First-principles data

compound & space group & functional & bulk modulus K [GPa] \\
\hline
MoSb2O4(TeO3)2 & C2/c & r2SCAN+rVV10 & 36 \\